First-principles data

Crystal & Symmetry & System & Theory & Remark & Result \\
\hline
cadmium tin selenide CdSn$_{4}$Se$_{5}$ & I4/m & - & GGA-PBEsol & - & E$_{form}$ -0.45 eV atom⁻¹ \\
tungsten molybdenum oxide WMo$_{2}$O$_{6}$ & P4$_{2}$/mnm & (001) surface plane, 4.0 Å film & PBEsol+DMFT & - & largest screened d-shell local moment in the paramagnetic phase 0.192 Bohr magnetons; instantaneous d-shell moment (maximum over sites) 1.665 Bohr magnetons; quasi-particle mass in units of the bare band mass 1.194 \\
rubidium calcium tin selenide Rb$_{2}$CaSn$_{2}$Se$_{4}$ & C2/m & (010) surface plane, 6.2 Å film & r²SCAN & doubtful: the cell's symmetry or starting geometry may have kept it from a lower structure & calculated lowest direct bandgap 1.944 eV \\
Bi$_{2}$Sb$_{4}$S$_{4}$Te$_{5}$ & Cm & 2D form, 1 layer & r²SCAN+rVV10 & - & direction-averaged hole mass m$_{h}$ (harmonic mean) 0.297 m0 \\
Y$_{3}$Cu$_{9}$ZnGa$_{5}$ intermetallic & R32 & middle pair & HSE & doubtful: it includes the strain energy of another functional's geometry & pair binding energy (negative = bound) -0.002 eV \\
indium gallium phosphide InGaP$_{2}$ & Cm & (010) surface plane, 10.0 Å film & HISS & doubtful: it includes the strain energy of another functional's geometry & surface energy per unit area 0.82 J/m2 \\
B2 ruthenium monosilicide & - & point defect Li$_\text{Si}$, 1 in 16 & r²SCAN+rVV10 & - & density of electronic states g(E) within roughly 0.4 eV on either side of the Fermi level 0.185 states/eV per atom \\
Ni$_{3}$Cu intermetallic & P4/mmm & point defect Fe$_\text{Cu}$, 1 in 8 & PBEsol+DMFT & - & largest screened d-shell local moment in the paramagnetic phase 2.483 Bohr magnetons; instantaneous d-shell moment (maximum over sites) 2.709 Bohr magnetons \\
potassium sodium oxide K$_{5}$Na$_{3}$O$_{4}$ & Imm2 & - & evGW@r²SCAN & - & calculated bandgap 2.81 eV \\
ScSiSe$_{3}$ & R$\bar{3}$ & 2D form, 1 layer & rMS-RPBEl & - & conduction band minimum below the vacuum level 4.61 eV \\
molybdenum mononitride & P3m1 & point defect Re$_\text{Mo}$, 1 in 18 & r²SCAN & - & substitutional energy 2.01 eV \\
MnFe4Ni5 & P4/m & - & HSE & doubtful: it includes the strain energy of another functional's geometry & E$_{form}$ -0.17 eV atom⁻¹ \\
indium gallium aluminum nitride In$_{3}$GaAl$_{2}$N$_{6}$ & C2 & (100) surface plane, 9.9 Å film & r²SCAN+D3(BJ) & - & calculated lowest direct bandgap 1.331 eV \\
Pt$_{2}$Ag intermetallic & P2$_{1}$/m & (100) surface plane, 8.1 Å film & mBEEF & doubtful: it includes the strain energy of another functional's geometry & surface energy per unit area 1.19 J/m2 \\
strontium tin oxide Sr$_{3}$Sn$_{2}$O$_{7}$ & Cmcm & - & mBEEF & - & calculated widest gap in the density of states around E$_{F}$ 3.131 eV; calculated E$_{LUMO}$ − E$_{HOMO}$ 3.131 eV \\
HfZrTaTe6 & Cm & - & r²SCAN+rVV10 & - & atomic volume 29.4 Å3/atom \\
barium copper silver oxide Ba$_{2}$CuAg$_{3}$O$_{4}$ & C2/m & - & GGA-PBEsol & - & atomic volume 17.6 Å3/atom \\
strontium silver bismuth selenide SrAgBiSe$_{3}$ & P2$_{1}$/m & (010) surface plane, 6.3 Å film & r²SCAN & - & ionisation energy 4.91 eV \\
molybdenum ruthenium germanide MoRuGe$_{4}$ & P2$_{1}$/m & (010) surface plane, 3.5 Å film & r²SCAN & - & density of electronic states g(E) within roughly 0.2 eV on either side of the Fermi level 0.838 states/eV per atom \\
Ge7Si & Pm & neutral Si vacancy, 32-atom cell, Si-rich & HSE & doubtful: it includes the strain energy of another functional's geometry & E$_{form}$ 3.12 eV \\
ZrNiCuAl intermetallic & P$\bar{6}$m2 & (11$\bar{2}$0) surface plane, 8.3 Å film & optPBE-vdW & - & workfunction 4.37 eV \\
V6GaN & R-3 & - & PBEsol+DMFT & - & largest screened d-shell local moment in the paramagnetic phase 0.270 Bohr magnetons; instantaneous d-shell moment (maximum over sites) 1.894 Bohr magnetons; quasi-particle mass in units of the bare band mass 1.385 \\
mercury zinc sulfide HgZnS$_{2}$ & - & (100)-cut slab, about 10 Å thick (on the ordered crystal's own axes), with Se for the outermost S & GGA-PBEsol & - & calculated bandgap 1.22 eV \\
VSi$_{2}$O$_{6}$ & C2/c & (001) surface plane, 7.5 Å film & r²SCAN & - & net spin moment 0.11 Bohr magnetons per atom \\
HgCd$_{2}$S$_{2}$Se & Imm2 & point defect P$_\text{Se}$, 1 in 5 & r²SCAN & doubtful: the moment doesn't fit the electron count, so bands are partly filled on this k-mesh & total magnetic moment per cell 0.853 Bohr magnetons; largest single-site spin moment (m$_{max}$) 0.185 Bohr magnetons \\
Ge$_{3}$SiC & Cm & (010) surface plane, 5.5 Å film & r²SCAN & - & surface energy per unit area 0.99 J/m2 \\
W2Cu5Pt7Ni2 & I-42m & - & r²SCAN & doubtful: it includes the strain energy of another functional's geometry & mixing energy relative to WPt$_{6}$Ni and WCu$_{6}$Ni in the P4/mmm structure -78.28 meV atom⁻¹ \\
CaPd4P2 & P42/mnm & (001) surface, 7.4 Å film & HISS & - & workfunction 4.24 eV \\
vanadium niobium oxide VNbO$_{4}$ & Cmm2 & (100) surface plane, 13.1 Å film & GAM & doubtful: it includes the strain energy of another functional's geometry & surface energy per unit area 0.62 J/m2 \\
WCoNi$_{2}$ intermetallic & I4/mmm & - & r²SCAN & - & lowest zone-centre optic mode frequency (negative when imaginary) 164.1 1/cm \\
Pd3AuZn4 & P4/mmm & - & HSE & doubtful: it includes the strain energy of another functional's geometry & E$_{form}$ -0.60 eV atom⁻¹ \\
wolframite-type scandium orthotantalate & - & point defect Sn$_\text{Sc}$, 1 in 4 & PET-OMat-S+D3(BJ) (machine-learned potential) & - & substitutional energy 6.00 eV \\